r2SCAN gives NaCuC₂ in P4/mmm (ε_biax = +2% in the (110) plane, all other strains zero) a lowest zone-center optical phonon frequency (negative if imaginary) of 97.70 1/cm.
PBEsol gives RuB2 in Pmmn (+2.25% shear strain between [001] and [100]) a lowest zone-center optical phonon frequency (negative if imaginary) of 139.9 1/cm.
HSE06 predicts that PtCuAl4 in R-3m has a lowest zone-center optical phonon frequency (negative if imaginary) of 95.33 1/cm.
HSE06 gives ordered Rb₀.₅K₀.₅SbS₂ in C2 (+1.6% (001) biaxial strain) a lowest zone-center optical phonon frequency (negative if imaginary) of 41.70 1/cm.
HSE06+D3(BJ) predicts that ordered Hf₀.₅Ti₀.₅SeTe in P3̄m1 (+1.5% strain applied along the [112̄0] axis) has a lowest zone-center optical phonon frequency (negative if imaginary) of 36.01 1/cm.
r2SCAN predicts that Sc₄InAlN₆ in C2/m has a lowest zone-center optical phonon frequency (negative if imaginary) of 148.1 1/cm, a mean κ_lat (T = 300 K) of 7.877 W/(m K) and a κl,avg (300 K, no isotope scattering) of 7.880 W/(m K).
HSE06 predicts that LiAg₂SbS₄ in I4̄ (-1% strain applied along the [110] axis) has a lowest zone-center optical phonon frequency (negative if imaginary) of 34.19 1/cm.
optB88-vdW predicts that CaLiScIn in F4̄3m has a lowest zone-center optical phonon frequency (negative if imaginary) of 128.0 1/cm.
N12 predicts that ordered Ba₀.₅Sr₀.₅AgP in P3̄m1 has a lowest zone-center optical phonon frequency (negative if imaginary) of 78.06 1/cm.
r2SCAN predicts that Sr₂ScNbO₆ in R3̄ has a lowest zone-center optical phonon frequency (negative if imaginary) of -31.52 1/cm.
r2SCAN predicts that KSc₂FeO₆ in R3̄ has a lowest zone-center optical phonon frequency (negative if imaginary) of 33.80 1/cm.
r2SCAN predicts that LaAl₂Si₂ in P3̄m1 (+3% (0001) biaxial strain) has a lowest zone-center optical phonon frequency (negative if imaginary) of 127.5 1/cm.
SevenNet-l3i5 (machine-learned potential) gives ordered Mg₀.₂₅Hg₀.₇₅S in C2/m a lowest zone-center optical phonon frequency (negative if imaginary) of -56.87 1/cm.
LDA gives MnSi₄ in Im3̄m a lowest zone-center optical phonon frequency (negative if imaginary) of -105.7 1/cm.
PET-OMAD-S (machine-learned potential) predicts that MgAuZn₂Se₄ in I4̄2m has a lowest zone-center optical phonon frequency (negative if imaginary) of 36.44 1/cm.
r²SCAN+rVV10 gives WTe₃Se₈ in R3̄m (4 GPa) a lowest zone-center optical phonon frequency (negative if imaginary) of 50.09 1/cm.
PBEsol predicts that Ni2In in Fd-3m has a lowest zone-center optical phonon frequency (negative if imaginary) of 79.14 1/cm.
PET-OMAD-S+D3(BJ) (machine-learned potential) predicts that 2H-tungsten(IV) selenide in P6₃/mmc has a lowest zone-center optical phonon frequency (negative if imaginary) of 29.59 1/cm.
HSE06 gives HfMoNiSi2 in I-4m2 a lowest zone-center optical phonon frequency (negative if imaginary) of 90.73 1/cm.
PBEsol predicts that Ca₂Pd₂Sn in Immm has a lowest zone-center optical phonon frequency (negative if imaginary) of 76.19 1/cm, a λe-ph of 0.283 and an electronic mean free path ℓ at 300 K of 10.24 nm.
HSE06+D3(BJ) gives Ge₃SeS₅ in R3 a lowest zone-center optical phonon frequency (negative if imaginary) of 103.7 1/cm.
SevenNet-0 (machine-learned potential) gives LaNiAuGa in R3m a lowest zone-center optical phonon frequency (negative if imaginary) of 80.56 1/cm.
SevenNet-l3i5+D3(BJ) (machine-learned potential) gives ordered Zn₀.₅Cd₀.₅AlCl₄ in P1 a lowest zone-center optical phonon frequency (negative if imaginary) of 32.33 1/cm.
PET-MAD-S 1.6 (machine-learned potential) predicts that Pb₂MgSnTe₄ in R3m has a lowest zone-center optical phonon frequency (negative if imaginary) of 38.64 1/cm.